Computed values

Compound  Space group  Theory  Density [g/cm³]  Cohesive energy [eV/atom]
LiCaVO4  Cmcm  r2SCAN  3.06  5.61